Calculated properties

At the Boltzmann equation in r²SCAN+U level, monoclinic WSi2O6 [C2/c, no. 15] (remark: without scattering by spins) shows a ratio of the best direction's lattice thermal conductivity to the worst's at 300 K by the Boltzmann equation in r2SCAN+U of 1.89, a lattice thermal conductivity in its worst direction at 300 K by the Boltzmann equation in r2SCAN+U of 4.12 W/(m K), a mean lattice thermal conductivity at 300 K by the Boltzmann equation in r2SCAN+U of 5.64 W/(m K) and a mean lattice thermal conductivity in r2SCAN+U at 300 K in grains of 20 nm of 3.1 W/(m K).